DFT results

| Compound | Space group | Method | Largest site-resolved magnetic moment [μ_B] | Volume magnetization μ_0M [T] | Magnetic energy difference ΔE = E_other − E_FM (lowest-energy other order) [meV per magnetic atom] |
|---|---|---|---|---|---|
| Li2V5F12 | R-3 | PBE | 2.25 | 0.00 | -65.4 |